Within r2SCAN, L12 CrPt3 in Pm-3m (+0.75% biaxial strain in the (110) plane) is found to have a density of 17.74 g/cm³, an avg. NN distance rNN of 2.738 Å, a minimum distance from Pt to its nearest neighbors of 2.738 Å, a largest Pt–ligand distance in the first coordination shell of 2.776 Å and an out-of-plane strain normal to (110) of -0.638 %.
CuInSn in P42/mmc was studied in r2SCAN, where its density equals 7.685 g/cm³, its avg. NN distance rNN equals 2.752 Å, its lattice constant a equals 4.472 Å, its c-axis length equals 6.421 Å and its shortest interatomic distance involving Sn equals 2.752 Å.